Simulation summary

* AlAs, (110) surface, 12.2 Å slab: HSE06+D3(BJ) electron affinity 4.1 eV; vs experiment: AlAs (F-43m): electron affinity 3.5 eV (300 K)
* SnSb2Te4 in R-3m, sheet, 2 layers: r2SCAN+rVV10 ionization energy 4.7 eV
* LiNaSiH6 in F-43m, (110) surface, 7.5 Å slab: GGA-PBE ionization energy 4.6 eV
* W2MoSi6 in Fmmm, As substituting for Si (next to 1 Mo, 5 Si and 4 W), 1 in 18: GGA-PBE density of states within about 0.4 eV of the Fermi level 0.166 states/eV per atom
* InRbBr4 in P21/c: r²SCAN volume 35 Å³/atom
* CoRuSi2 in P21: GGA-PBEsol volume 12 Å³/atom
* SrLiSb in Pnma: DFT-LDA formation energy -1.0 eV/atom
* Ga4Sb3As in P-43m: DFT-LDA volume 26 Å³/atom